First-principles data

Crystal & Space group & Case & Functional & Remark & Activation energy for vacancy-mediated diffusion at equilibrium, referenced to the most stable site [eV] \\
\hline
Zr & P6$_{3}$/mmc, hexagonal & dissolved Nb & optB86b-vdW on r2SCAN geometries & the same calculation in r2SCAN missed its lab check on differences between solutes & 2.71 \\
Hf & P6$_{3}$/mmc, hexagonal & dissolved Ta & PBEsol on r2SCAN geometries & the same calculation in r2SCAN missed its lab check on differences between solutes & 3.27 \\
Os & P6$_{3}$/mmc, hexagonal & dissolved Cr & PBEsol on r2SCAN geometries & the same calculation in r2SCAN missed its lab check on differences between solutes & 6.57 \\
Ru & P6$_{3}$/mmc, hexagonal & dissolved Ca & DFT (r2SCAN) & this method missed its lab check on differences between solutes & 4.28 \\
Re & P63/mmc & dissolved In & RPBE on r2SCAN geometries & the same calculation in r2SCAN missed its lab check on differences between solutes & 4.46 \\
Cu & Fm-3m & dissolved K & optB86b-vdW on r2SCAN geometries & the same calculation in r2SCAN missed its lab check on differences between solutes & 1.21 \\
W & Pm-3n, cubic & dissolved Nb & RPBE on r2SCAN geometries & the same calculation in r2SCAN missed its lab check on differences between solutes & 6.37 \\
Al & Fm-3m & dissolved Ca & RPBE on r2SCAN geometries & the same calculation in r2SCAN missed its lab check on differences between solutes & 0.88 \\
Ir & Fm-3m, cubic & dissolved Sb & PBEsol on r2SCAN geometries & the same calculation in r2SCAN missed its lab check on differences between solutes & 4.06 \\